DFT results

Task: estimate the rev-vdW-DF2 result for an adlayer of CHC on Ru(0001) (1.02 nm² cell).
Answer: Φ(θ = 4.9 nm⁻²) 4.34 eV, Δq_Bader per adsorbate (mean, negative for electron gain) at 4.9 nm⁻² -0.70 e, Φ(θ = 5.9 nm⁻²) 4.15 eV, Δq_Bader per adsorbate (mean, negative for electron gain) at 5.9 nm⁻² -0.67 e, Φ(θ = 6.9 nm⁻²) 4.04 eV and Δq_Bader per adsorbate (mean, negative for electron gain) at 6.9 nm⁻² -0.64 e

Q: What does B2GP-PLYP-D3(BJ)//ωB97X-D3(BJ) give for the gas-phase dissociative electron attachment e⁻ + IrOCl3 → IrCl3 + O⁻ (remark: not checked against measurements)?
A: The Eth (thermochemical, 0 K) is 2.87 eV.

Task: estimate the rev-vdW-DF2 result for the elementary step MoO2Br* + * → MoOBr* + O* on Mo3Si(110) with Si termination.
Answer: length of the breaking Mo-O bond in the transition state 2.67 Å, transition-state imaginary-mode wavenumber with immobile slab atoms, sign dropped 207 cm^-1, net charge on the adsorbate at the saddle point (Bader partitioning) -2.08 e and zero-point energy correction to the forward activation energy -0.02 eV

Task: estimate the DD-r2SCAN result for Ga_{Al} in α-Al2O3 (total spin moment of 1 μB in the +1 charge state and 0 μB in the 0 charge state) (remark: from an extrapolated curve; such barriers missed their lab check, and real ones can be far lower).
Answer: classical hole trapping barrier from configuration-coordinate potential energy curves, defect charge 0 before capture 0.03 eV and Marcus barrier for hole capture in charge state 0 0.04 eV

Task: estimate the hybrid DFT (HSE06) result for H_{i}–Al_{Si} in sinoite (Si2N2O) (charge -1, spin 1/2, about C1 symmetry, nucleus: Si with 1 O at 1.62 Å and 3 N at 1.71 to 1.73 Å, 2.89 Å from the atom with the most spin) (remark: this charge is never the stable one; the isotropic part lacks core polarization).
Answer: weakest principal silicon-29 hyperfine coupling -0.49 MHz, intermediate-magnitude principal value of the ²⁹Si hyperfine tensor -0.53 MHz and ²⁹Si HF tensor principal value Aii (largest in magnitude) -2.08 MHz

Task: estimate the PBEsol ΔSCF on r2SCAN+rVV10 geometries result for a Cl atom (bonded to 2 Hf of the surface) of reacted Cl2 (split into Cl (on O) and Cl (on Hf)) on clean (-111) face of HfO2 in the monoclinic phase (surface coverage 0.76 nm⁻²) (remark: its lab check passed, but had no case like this; other products may be lower).
Answer: binding energy Eb of the chlorine 2p3/2 level with respect to the vacuum level of the surface without adsorbates (calibrated to one measured line) 203.51 eV

Task: estimate the hybrid DFT (HSE06) result for Al_{Si} in alpha-quartz SiO2 (total spin moment of 1 μB in the 0 charge state and 0 μB in the -1 charge state).
Answer: ε(0/-1) − Ev 1.32 eV and Ec − ε(0/-1) 6.50 eV

Task: estimate the optB88-vdW//rev-vdW-DF2 result for the reaction NbH3Cp2* → NbH3(Cp)* + (Cp)* on Si-terminated NbSi2(10-12) (remark: this method puts whole depositions too far uphill; the surface itself rearranges).
Answer: surface reaction energy ΔE, each adsorbate in its own cell -1.28 eV

Task: estimate the B2GP-PLYP-D3(BJ)//ωB97X-D3(BJ) result for the gas-phase dissociative electron attachment e⁻ + TiCpH2 → TiH2⁻ + Cp (remark: not checked against measurements; a ground state's spin is unsure).
Answer: Eth (thermochemical, 0 K) 3.72 eV

Q: What does r2SCAN on r2SCAN+rVV10 geometries give for a Ga atom (bonded to 3 C, and to N of the surface) of intact adsorbed GaEt3 on amorphous Si3N4 slab terminated by NH2 (4.3 nm⁻²) and NH (4.3 nm⁻²) (surface coverage 0.86 nm⁻²) (remark: one small patch, and a learned potential made the glass; the surface is metastable, as it has a lower form)?
A: The net Bader charge of the gallium atom in the ground state is 1.29 e, the QTAIM charge of Ga in the presence of the core hole, including the hole's charge is 1.53 e and the core-hole-induced increase in the adsorbate's Bader electron count (overestimates CT) is 0.17.

Task: estimate the rev-vdW-DF2 result for the dissociation AlH2(Me-amd)* → AlH2* + Me-amd* on the Ni(111) surface (Me-amd: N,N'-dimethylacetamidinate) (remark: a reactant or product has no intact minimum; further bonds break past the saddle).
Answer: length of the breaking Al-N bond in the transition state 2.47 Å, transition-state imaginary-mode wavenumber with immobile slab atoms, sign dropped 145 cm^-1, net charge on the adsorbate at the saddle point (Bader partitioning) 0.24 e and zero-point energy correction to the forward activation energy -0.08 eV

Task: estimate the r2SCAN+rVV10 result for bis(cyclopentadienyl)ruthenium adsorbed on a full inhibitor layer of aniline (bound by aniline → C6H6N* + ½ H2; 4.5 per nm²) on bare TiN(100) surface (1.78 nm² surface unit cell) (remark: not checked against measurements; its electronic state is in doubt).
Answer: adsorption energy for molecular (undissociated) adsorption, negative if favourable -0.56 eV

Task: estimate the HSE06-D3//r2SCAN+rVV10 result for octafluorocyclobutane adsorbed on hydroxylated wurtzite ZnO(10-10), with 3.0 terminal OH, 3.0 bridging OH and 3.0 H2O per nm² (coverage 0.75 × 10¹⁴ cm⁻², molecular state) (remark: not checked against measurements).
Answer: adsorption energy (negative if bound) -0.35 eV

Q: What does CCSD(T)//ωB97X-D3(BJ) give for the dissociative attachment process e + SiS2 → S + SiS⁻ in the gas phase (remark: not checked against measurements)?
A: The Eth (thermochemical, 0 K) is 2.83 eV.

Q: What does r2SCAN on HSE06 geometries give for N_{O}–Ge_{In} in bixbyite In2O3 (#206) (charge +3, spin 1/2, on the In site with 6 O at a mean 2.19 Å, about C1 symmetry, nucleus: In with 5 O at 2.09 to 2.17 Å, 3.03 Å from the atom with the most spin)?
A: The CQ(¹¹⁵In) is 310 MHz and the local spin population from Voronoi analysis is 0.004 electrons.

Q: What does HSE06-D3(BJ)//r2SCAN+rVV10 give for the reaction GeH3C4H9(g) → GeH2C4H9* + H* (dissociative adsorption) at the two atoms of one dimer (bare Si and bare Si) on otherwise chlorine-terminated Si(001) 2x1 surface (surface cell area 2.36 nm²) (remark: not checked against measurements)?
A: The adsorption energy prior to reaction, negative for binding is -1.24 eV, the reaction energy ΔE, separated reactants → product is -2.52 eV and the E_rxn at the most stable site found (product vs. separated reactants) is -2.95 eV.

Task: estimate the optB88-vdW//rev-vdW-DF2 result for Ru(acac)(CO) adsorbed on Al-terminated RuAl(100) (acac: acetylacetonate) (remark: the same calculation in rev-vdW-DF2 missed its lab check).
Answer: energy of formation from Ru(s), CH4(g), H2O(g) and H2(g) 3.94 eV

Q: What does DFT (r2SCAN) give for S on O's site in monoclinic ZrO2 (P21/c) (on the O site with 3 Zr neighbours at a mean 2.09 Å, net spin 0 μB at charge +6 and 1 μB at charge +5, in a metastable form at charge +6) (remark: it has rearranged away from the named sites; one charge is never the lowest (negative U); an unsure charge correction; other motions may carry the capture; the carrier moves to other atoms on the way, and a lower barrier may exist; one vibration describes it poorly; from an extrapolated curve; such barriers missed their lab check, and real ones can be far lower)?
A: The electron capture barrier from Marcus theory (initial charge state +6) is 0.05 eV.

Task: estimate the RPBE ΔSCF on r2SCAN+rVV10 geometries result for a C atom (in C2H6Al; bonded to 3 H and Al) of the adsorbed product of the step AlMe3 → AlMe2* + Me* on pristine tungsten (110) substrate (surface coverage 0.88 nm⁻²) (remark: its lab check passed, but had no case like this; the product may have lower forms).
Answer: binding energy of the C 1s photoemission line (zero at the Fermi level, calibrated using one measured line) 283.36 eV

Task: estimate the DFT (r2SCAN) result for an In atom (bonded to 5 O; 3.27 Å from the defect) at an O vacancy holding two H (charge +2; as one H on metal and a hydroxyl; the missing O was bonded to 1 In, 2 Ga and 1 Zn; nearest metals Zn at 1.8 Å, In at 2.0 Å, Ga at 2.4 Å, Ga at 2.8 Å and Ga at 3.2 Å) in amorphous InGaZnO_x (In/Ga/Zn molar ratio 1/2/1) (remark: such values missed their lab check, which had only other elements; a learned potential made the glass; includes a lasting rearrangement of the glass).
Answer: ¹¹⁵In C_Q 165 MHz and quadrupolar asymmetry parameter ηQ 0.80

Q: What does ωB97M-V//ωB97X-D3(BJ) give for the gas-phase DEA pathway of W(NH2)2 with W(NH2)⁻ as the ionic fragment and NH2 as the neutral fragment (remark: not checked against measurements; a ground state's spin is unsure)?
A: The Eth (thermochemical, 0 K) is 3.32 eV.

Task: estimate the HSE06 on r2SCAN geometries result for an In atom (bonded to 5 O; to 6 O without the defect; 2.46 Å from the defect) at an O vacancy holding one H (charge +1; as H on metal; the missing O was bonded to 2 In and 2 Ga; nearest metals Ga at 1.8 Å, Ga at 2.1 Å, In at 2.5 Å, In at 2.5 Å and Zn at 3.2 Å) in amorphous InGaZnO_x (In/Ga/Zn molar ratio 4/2/3) (remark: such values missed their lab check, which had only other elements; a learned potential made the glass).
Answer: ¹¹⁵In C_Q -134 MHz

Task: estimate the ωB97M-V//ωB97X-D3(BJ) result for gaseous Mn(MeCp)(CO)2 (name: dicarbonyl(methylcyclopentadienyl)manganese) (remark: not checked against measurements; a ground state's spin is unsure).
Answer: ionization energy without geometry relaxation 6.77 eV and adiabatic EA 1.17 eV

Task: estimate the hybrid DFT (HSE06) result for a vacancy of In next to a vacancy of P in zinc-blende InP (F-43m) (charge -1, spin 1/2, about C3v symmetry, nucleus: P with 4 In at 2.56 Å, 6.33 Å from the atom with the most spin, mean of 3 alike) (remark: this charge is never the stable one).
Answer: local spin population from Voronoi analysis 0.007 electrons, site-projected net spin of s character (PAW sphere) 0.001 electrons and integrated p spin density inside the atomic PAW sphere 0.003 electrons